Simulation summary

| Formula | Space group | Theory | Result |
|---|---|---|---|
| Zn2OsCl8 | P-1 | r²SCAN+rVV10 | magnetic moment 0.00 μB/atom |
| Cd2GeAs4(100) covered by FeP2(010) | - | r²SCAN+rVV10 with HSE06 band edges | valence offset (film less substrate) -1.00 eV; conduction offset (film less substrate) -0.20 eV |